First-principles data

trigonal Ba2SnS3 (P-3m1) by LDA -> formation energy per atom -1.61 eV per atom